Calculated properties

At the r²SCAN+D3(BJ) level, the ordered Mg0.5Cd0.25Zn0.25Se(010) surface [Cm] (4.2 Å film) (remark: doubtful: it includes the strain energy of another functional's geometry) shows a surface energy of 0.47 J m⁻².

According to PET-OMat-S (machine-learned potential), the NiMoP(110) surface [Pnma] (9.2 Å film) has a surface energy of 1.91 J m⁻².

At the PBEsol level, the (010) surface of Rb2CdZn2S4 [C2/m] (5.8 Å film) shows a surface energy of 0.56 J m⁻².

At the HSE06 level, the ordered Zr0.5Ti0.5MoC2(010) surface [C2/m] (6.2 Å film) (remark: doubtful: it includes the strain energy of another functional's geometry) shows a surface energy of 3.09 J m⁻².

At the PBEsol level, the (100) surface of LaNiCuAl2 [P4/nmm] (4.2 Å film) shows a surface energy of 1.33 J m⁻².

At the HSE12s+SOC level, the (100) surface of BaRh2GeP [I4mm] (8.0 Å film) (remark: doubtful: it includes the strain energy of another functional's geometry) shows a surface energy of 1.17 J m⁻².

At the r²SCAN+SOC level, the (001) surface of Rh2WO6 [P42/mnm] (4.5 Å film) shows a surface energy of 2.10 J m⁻².

At the r2SCAN level, the Ni5Ti(010) surface [Cmmm] (5.3 Å film) shows a surface energy of 2.35 J m⁻².